r2SCAN+U gives cubic Ba₂FeScO₆ (space group Fm3̄m) a mean on site force constant (Ba) of 135 N/m, a mean on site force constant (Fe) of 385 N/m, a mean on site force constant (Sc) of 182 N/m and a mean on site force constant (O) of 145 N/m.